Calculated properties

Al(CH2CHCH2)(N(CH3)2)2 adsorbed on Al-terminated Ni2Al3(10-11) | rev-vdW-DF2 | maximum C-N bond length within the adsorbate: 1.49 angstrom
the reaction Si2H6* → SiH3SiH2* + H* on Co/Si-terminated CoSi(100) precovered with 2.6 acac per nm², 1.56 nm² cell, acac: acetylacetonate | harmonic transition-state theory on rev-vdW-DF2 (remark: this method missed its lab check on clean surfaces' barriers; the surface itself rearranges; the layer rearranges into a higher form than its reference, and a lower one may exist; it may split as it lands) | log10(kf/s⁻¹) at 200 °C: 10.5 | log10(kf/s⁻¹) at 300 °C: 11.0 | log10(kf/s⁻¹) at 400 °C: 11.3
tetragonal Al₃Ti [I4/mmm], unsupported Ø 0.43 nm nanowire with [001] axial orientation, made, Al3Ti-type (D022), 8 atoms per axial period, composition Al₆Ti₂ | r²SCAN | broken-bond fraction of the ideal bulk-truncated structure (bulk bonds ≤ 3.24 Å): 58 % | ratio of undercoordinated to total atoms Nuc/N_tot for the ideal bulk truncation: 100 %
the reaction N2H4* → 2 NH2* on Rh(211) precovered with 1.7 hfac per nm², 1.78 nm² cell, hfac: hexafluoroacetylacetonate | harmonic transition-state theory on optB88-vdW//rev-vdW-DF2 (remark: the same calculation in rev-vdW-DF2 missed its lab check on clean surfaces' barriers; the layer rearranges into a higher form than its reference, and a lower one may exist; the layer has a lower arrangement that the search missed; the search may have missed a lower arrangement of the layer) | log10(kf/s⁻¹) at 200 °C: 9.4 | log10(kf/s⁻¹) at 300 °C: 10.2 | log10(kf/s⁻¹) at 400 °C: 10.8
α-cristobalite SiO2(101) with 4.9 single silanols per nm², reaction O-TaCl2(OH)2* + H2O → O-TaCl(OH)3* + HCl (co-reactant's ligand exchange; following O-H* + TaCl5 → O-TaCl4* + HCl and then O-TaCl4* + H2O → O-TaCl3(OH)* + HCl and then O-TaCl3(OH)* + H2O → O-TaCl2(OH)2* + HCl; the grafted Ta is bonded to one O and one OH of the surface), 1.63 nm² cell | r²SCAN+rVV10 | ZPE correction to E_ads (before reaction): 0.12 eV | ΔZPE (separated reactants → separated products): -0.07 eV
amorphous In-Ga-Zn oxide (In:Ga:Zn = 2:1:3), Zn atom (bonded to 4 O; 2.45 Å from the defect) at interstitial H (charge +1; as a hydroxyl; nearest metals Zn at 2.4 Å, In at 2.7 Å, In at 2.7 Å, Zn at 2.9 Å and Zn at 3.0 Å) | HSE06 on r²SCAN geometries (remark: such values missed their lab check; a learned potential made the glass) | ⁶⁷Zn quadrupolar coupling constant C_Q: -24.0 MHz
monoclinic Hf₀.₅Zr₀.₅O₂ (P21/c), on a (011) polar-phase template at +2% epitaxial strain, in its own energetically favored orientation, one Hf₁₆Zr₁₆O₆₄ quasirandom configuration | r²SCAN (remark: not checked against measurements) | energy relative to the polar orthorhombic Pca2_1 film: 26.3 meV per formula unit
RuAl(110)-supported Sn_2 cluster (bare support), most favorable lying-down configuration | PBEsol | min. d(Sn–Sn), intracluster: 3.20 angstrom | shortest distance to a surface Ru atom: 2.59 angstrom | total Bader charge of the cluster: 0.54 e | μ_spin(cluster), Hirshfeld: 0.0 Bohr magnetons | adhesion energy of the cluster to the support, without cluster relaxation energy (positive = attractive): 7.01 eV